First-principles data

Ag2TeSeS2 [#9] by r²SCAN -> bulk modulus 28 GPa
bulk Janus 3R-MoSeS by r²SCAN+rVV10 -> bulk modulus 54 GPa
Sc4Ge2O [#139] by r²SCAN -> bulk modulus 103 GPa
UCs2O2Br4 [#14] by r²SCAN+rVV10 -> bulk modulus 15 GPa